First-principles data

At the DFT (LDA) level, monoclinic ordered Ba<sub>0.5</sub>Sr<sub>1.5</sub>NBr (No. 6) (remark: doubtful: it includes the strain energy of another functional's geometry) shows an energy of mixing from Sr2NBr and Ba2NBr in the R-3m structure of 12.86 meV/atom.